Simulation summary

r2SCAN predicts that TiV2 [Fd-3m] (under uniaxial strain of -0.75% in the [111] direction) has a N(E) within ~0.2 eV of E_F of 2.700 states/eV per atom, a strain energy E_s of -0.230 meV/atom and a uniaxial tensile stress (negative in compression) of 0.552 GPa.

r2SCAN predicts that Zr2VN [P63/mmc] (fixed Zr2AlN cell) has a N(E) within ~0.2 eV of E_F of 0.571 states/eV per atom, a spin polarisation of the electronic states near the Fermi level of -8.25 % and a maximum atom-resolved spin moment of 1.750 Bohr magnetons.

PBEsol predicts that CoCuNi [P3m1] has a N(E) within ~0.2 eV of E_F of 1.057 states/eV per atom, a mean Fermi speed of 3.023 10⁵ m/s, a spin polarisation of the electronic states near the Fermi level of -67.12 % and a maximum atom-resolved spin moment of 1.583 Bohr magnetons.

rSCAN gives CaAgGe [P-62m] (+1.5% (0001) biaxial strain) a N(E) within ~0.2 eV of E_F of 0.559 states/eV per atom, a strain energy E_s of 3.083 meV/atom and an average in-plane stress (tensile positive) of 1.485 GPa.

PBE gives θ-tantalum nitride [P-6m2] (-1.5% (0001) biaxial strain) a N(E) within ~0.2 eV of E_F of 0.033 states/eV per atom, a strain energy E_s of 12.68 meV/atom and an average in-plane stress (tensile positive) of -12.49 GPa.

r2SCAN gives PbCr2SnO6 [P4mm] a N(E) within ~0.2 eV of E_F of 0.338 states/eV per atom, a spin polarisation of the electronic states near the Fermi level of 99.95 % and a maximum atom-resolved spin moment of 2.270 Bohr magnetons.

LAK predicts that Ru4Ir [P-3m1] has a N(E) within ~0.2 eV of E_F of 0.795 states/eV per atom.

PBEsol predicts that CoRu2Si6 [Immm] (fixed CoNi2Si6 cell) has a N(E) within ~0.2 eV of E_F of 0.316 states/eV per atom.

PBE predicts that Ta2CrAg2 [Fmmm] (external pressure of 7.5 GPa) has a N(E) within ~0.2 eV of E_F of 0.721 states/eV per atom, a spin polarisation of the electronic states near the Fermi level of 8.53 % and a maximum atom-resolved spin moment of 3.419 Bohr magnetons.

r2SCAN predicts that SrCuNiAs2 [I-4m2] has a N(E) within ~0.2 eV of E_F of 0.360 states/eV per atom.

rSCAN gives yttrium hexaboride [Pm-3m] a N(E) within ~0.2 eV of E_F of 0.116 states/eV per atom.

As measured, VB2 (P6/mmm) has a Young's modulus of 510 GPa. r2SCAN gives AlB2-type vanadium diboride a N(E) within ~0.2 eV of E_F of 0.381 states/eV per atom, a mean Fermi speed of 5.062 10⁵ m/s, a G_VRH of 254.3 GPa, an isotropic Young's modulus in the Voigt–Reuss–Hill (VRH) scheme of 593.6 GPa, a second-order elastic constant C11 of 718.9 GPa and a second-order elastic constant C12 of 125.7 GPa.

r2SCAN predicts that Li2PtCd [F-43m] (fixed Li2PtGa cell) has a N(E) within ~0.2 eV of E_F of 0.260 states/eV per atom, a mean Fermi speed of 9.223 10⁵ m/s, a second-order elastic constant C11 of 141.0 GPa, a second-order elastic constant C12 of 141.7 GPa and a second-order elastic constant C44 of 44.10 GPa.

WC gives ZrMoN2 [R-3m] (external pressure of 10 GPa) a N(E) within ~0.2 eV of E_F of 0.508 states/eV per atom and a mean Fermi speed of 5.052 10⁵ m/s.

LDA gives AuAlO2 [P3m1] (remark: doubtful) a N(E) within ~0.2 eV of E_F of 0.437 states/eV per atom.

PBEsol gives Li2Mn2PAs [P4mm] a N(E) within ~0.2 eV of E_F of 0.402 states/eV per atom and a maximum atom-resolved spin moment of 2.962 Bohr magnetons.